PBEsol gives a neutral Si monovacancy (site 3 of 8) in ordered Ge0.0625Si0.9375 in No. 38 (32-atom cell) a calculated E_LUMO − E_HOMO of 0.000 eV.

PBEsol predicts that yttrium platinum bismuthide in No. 160 (under -1.5% of biaxial strain in the (111) plane) has a calculated E_LUMO − E_HOMO of 0.000 eV.